compound; case; theory; remark; ⟨d⟩ of the stretching bonds [angstrom]
a-SiO2 surface at a coverage of 4.1 OH/nm²; "band of the Si-O stretch of OH bonded to Si (the higher in wavenumber of 2 such; one mode per cell) at the reacting site after the step O-H* + O-Hf(OH)3* → (O)2Hf(OH)2* + H2O (earlier: HfCl4 binds at O-H and loses Cl as HCl, then H2O replaces the grafted group's Cl with OH, releasing HCl (three times)), 1.5 nm² per periodic cell"; GGA-PBEsol; "one small patch, and a learned potential made the glass; the product may have lower forms"; 1.596